monoclinic ordered BeGeP1.5As0.5 (C2) by r2SCAN+rVV10+SOC => m_e* 0.34 m_0
cubic ordered KCd0.5Zn0.5F3 (Fm-3m) by HLE17 => m_e* 0.54 m_0